Simulation summary

1. O on As's site with added H near the interface of Al2O3 on As-terminated In0.5Ga0.5As(001), d = 4.4 Å into In₀.₅Ga₀.₅As, interface 1: upper As-term. In₀.₅Ga₀.₅As(001)/Al₂O₃: HISS (remark: one site in one model; shallow levels aren't counted; its depth differs with its charge) stable charge with the Fermi level at the VBM of In0.5Ga0.5As 2 e, stable charge with the Fermi level at the CBM of In0.5Ga0.5As 0.00 e